First-principles data

La2 O3, diffusion of the S<sub>O</sub>-v<sub>O</sub> complex, hexagonal, charge state +2 by r2SCAN (remark: this method missed its lab check) => migration barrier (within the (0 0 1) plane) 1.52 eV
monoclinic Ca3 Cu1 Ir1 O6 (1 1 -1) surface in C2/c, monoclinic, Ca-terminated, with CaO<sub>2</sub> beneath, from the bulk band edges by r2SCAN => ionization energy 2.9 eV
tetragonal Ga2 S2 Te1 in I4<sub>1</sub>md, tetragonal, N<sub>S</sub> by HSE06 (remark: further charges may be stable) => transition level above valence band (+1/0) 0.24 eV, transition level below conduction band (+1/0) 2.78 eV, transition level above valence band (0/-1) 0.67 eV, transition level below conduction band (0/-1) 2.35 eV
tetragonal Cl1 H1 Yb1 (1 0 3) surface in P4/nmm, tetragonal, YbCl-terminated, with H beneath, from the bulk band edges by HSE06 => ionization energy 4.0 eV
alpha-Sn, dilute Mn dopant by r2SCAN (remark: it replaces Sn) => heat of solution from its element 1.19 eV, heat of solution at saturation 1.29 eV, change of volume -9.8 Å³ per solute atom, solute moment 4.1 μB
MgB4 in Pnma, Mg migration by the vacancy mechanism, path: the easiest by HSE06 on a learned potential's paths => migration barrier 0.55 eV
VRuAs in F-43m, (111) surface, ending in As over Ru by r2SCAN => work function 5.0 eV
tetragonal Ge (0 0 1) surface in P4<sub>3</sub>2<sub>1</sub>2, tetragonal, Ge-terminated, with Ge beneath, from the bulk band edges by r2SCAN => electron affinity 4.5 eV; vs expt.: Ge (cubic, Fd-3m): electron affinity 4 eV